* tetragonal Hf<sub>2</sub>TiPt<sub>9</sub> intermetallic (P4/mmm), neutral interstitial N atom (N<sub>i</sub>), 24-atom cell, chemical potentials of the pure elements: DFT (r2SCAN) defect formation energy 2.56 eV
* monoclinic calcium yttrium hafnium phosphide CaY<sub>2</sub>HfP<sub>4</sub> (P2/m), neutral missing Ca atom (VCa), 32-atom cell, chemical potentials of the pure elements: rev-vdW-DF2 (remark: doubtful: it includes the strain energy of another functional's geometry) defect formation energy 5.31 eV
* orthorhombic TiCoAl intermetallic (Cmcm), neutral missing Al atom (VAl), 36-atom cell, chemical potentials of the pure elements: DFT (PBEsol) defect formation energy 3.10 eV
* hexagonal Ti<sub>2</sub>Nb<sub>3</sub>CN<sub>4</sub> (P-6m2), neutral C interstitial (C<sub>i</sub>), 40-atom cell, chemical potentials of the pure elements: DFT (r2SCAN) defect formation energy -0.61 eV
* orthorhombic yttrium boride YB (Cmcm), neutral missing B atom (VB), 36-atom host supercell, B-rich regime: DFT (PBEsol) (remark: doubtful) defect formation energy 2.45 eV
* Zr3Pd4Sb4 (P1), neutral Zr vacancy (11-fold site), 33-atom cell, from the pure elements: r2SCAN+SOC (remark: doubtful: it includes the strain energy of another functional's geometry) defect formation energy 2.94 eV
* cubic CrAl<sub>7</sub> intermetallic (Fm-3m), neutral interstitial N atom (N<sub>i</sub>), 32-atom host supercell, Al-rich regime: rev-vdW-DF2 (remark: doubtful: it includes the strain energy of another functional's geometry) defect formation energy -0.93 eV
* Th3Sb4 (I-43d), neutral H interstitial, 28-atom cell, Sb-rich: DFT (PBEsol) (remark: doubtful) defect formation energy 0.38 eV
* AgTl3Te2 (P21/c), neutral Te-on-Tl antisite (8-fold site), 24-atom cell, from the pure elements: LAK (remark: doubtful: it includes the strain energy of another functional's geometry) defect formation energy 1.60 eV
* AgAl7 (P4/mmm), neutral Ag vacancy, 32-atom cell, Al-rich: r2SCAN+D3(BJ)+SOC defect formation energy 0.89 eV
* monoclinic magnesium tin mercury telluride MgSn<sub>2</sub>HgTe<sub>4</sub> (P2/m), neutral missing Sn atom (VSn) (site 2 of 2), 32-atom cell, chemical potentials of the pure elements: PET-OMat-S (machine-learned potential) defect formation energy 0.66 eV
* monoclinic TiTa<sub>5</sub>W<sub>6</sub> intermetallic (C2/m), neutral missing W atom (VW) (next to 6 Ta and 2 Ti), 24-atom cell, chemical potentials of the pure elements: DFT (PBEsol) defect formation energy 3.17 eV